First-principles data

We ran DFT (PBEsol) on tetragonal Au4 Ta1 (No. 139) and found that its atomic volume is 17.0 A^3/atom. When cubic As4 Se8 Si1 (No. 216) is calculated with r2SCAN+rVV10, the atomic volume is 25.0 A^3/atom.